Computed values

[r2SCAN+rVV10] MnMg₄Te₅ (space group I4̄): shear modulus = 12.9 GPa, elastic modulus (E) = 34.8 GPa, Poisson's ratio = 0.35, ρ_calc = 3.98 g/cm³, incompressibility K = 39.5 GPa, universal elastic anisotropy index = 0.95
[r2SCAN] MgCu₂Si₄O₁₂ (space group P1̄): formation energy relative to the convex hull = 65 meV atom⁻¹, cohesive energy of the solid = 5.62 eV per atom, ρ_calc = 3.65 g/cm³
[r2SCAN] InRh₂P (space group Pmmn): interband ε_2 at 0.5 eV = 12, interband ε_2 at 0.75 eV = 16, interband ε_2 at 1 eV = 17, interband ε_2 at 1.25 eV = 23, interband ε_2 at 1.5 eV = 21, interband ε_2 at 2 eV = 14
[r2SCAN] BiCuOTe (bismuth copper oxytelluride) (space group P4/nmm): formation energy per atom = -0.60 eV per atom
[r2SCAN] ZrMnFe (space group Pm): n(Zr 4d) per atom summed over filled states = 3.2, mean energy of the filled zirconium 4d states measured from the Fermi level = -1.93 eV, n(Mn 3d) per atom summed over filled states = 5.7, mean energy of the filled manganese 3d states measured from the Fermi level = -2.61 eV, n(Fe 3d) per atom summed over filled states = 6.8, mean energy of the filled iron 3d states measured from the Fermi level = -2.23 eV
[HSE06] Rb₂N₂Se (space group C2/c): theoretical band gap = 2.51 eV
[r2SCAN+rVV10] PuSrRb₂Br₈ (space group P2/m): electron effective mass for density of states calculations = 17 m0, 300 K effective density of conduction-band states N_C = 1.7e+21 per cm³, energy separation to the next conduction band of the same spin = 0.13 eV, hole effective mass = 33 m0, hole density-of-states effective mass = 14 m0, effective density of states for holes at T = 300 K = 1.4e+21 per cm³
[r2SCAN+U] Cr₃MgCaNa₃Si₈O₂₄ (space group P2): mean Bader charge on sodium atoms = 0.89 e, mean Bader charge on calcium atoms = 1.63 e, mean Bader charge on magnesium atoms = 1.77 e, mean Bader charge on chromium atoms = 1.95 e, mean Bader charge on silicon atoms = 3.33 e, mean Bader charge on oxygen atoms = -1.61 e
[r2SCAN + SOC] PdPbBr₆ (space group C2/c): valence-band spin-splitting energy = 0.00 meV, linear-in-k valence-band spin-splitting parameter = 0.00 eV Å, conduction-electron spin splitting = 0.00 meV, spin-splitting coefficient α_CB = 0.00 eV Å
[HSE06] Ag₃VO₄ (silver orthovanadate) (space group P4̄3n): theoretical smallest direct gap = 2.30 eV, theoretical band gap including spin-orbit coupling = 2.08 eV
[r2SCAN+U shifted to the HSE06 gap] FeCoMg₃₀O₃₂ (space group P4/mmm): static refractive index n(0) = 1.73, ε_inf = 2.98, 589 nm refractive index = 1.75, birefringence Δn at long wavelengths = 0.010, birefringence (λ = 589 nm) = 0.012, Abbe no. = 56
[r2SCAN] Na4MgSi2Se6 (space group C2): elastic stiffness C46 = 2.5 GPa